Simulation summary

Q: What does r2SCAN+rVV10 give for a surface O atom (bonded to Si, and to Sb of the adsorbate; 0.3 Å below the adsorbate-free surface's top heavy atom) beside the adsorbed product of the step O-Sb(OEt)2* + H2S → O-Sb(OEt)(SH)* + EtOH (earlier: Sb(OEt)3 binds at O-H and loses OEt as EtOH) on silanol-terminated SiO₂ (α-cristobalite, (101) face) with 4.9 single ≡Si–OH sites per nm² (θ = 0.61 nm⁻²) (remark: the product may have lower forms)?
A: The oxygen–silicon bond length is 1.61 Å and the bond length between surface O and adsorbate Sb is 1.95 Å.